Calculated properties

formula & method & remark & shortest interatomic distance to Al at the equilibrium adsorption site (lowest in energy) [angstrom] & h$_{ad}$ at the global-minimum site (zero at the clean surface's outermost atom) [angstrom] & unsigned Hirshfeld spin moment of the adatom in its ground-state adsorption site [μB] \\
\hline
lone W atom adsorbed on Al(111) with both in-plane lattice constants expanded by 3% & r2SCAN+rVV10 & functionals disagree on its spin & 2.42 & 1.14 & 1.02 \\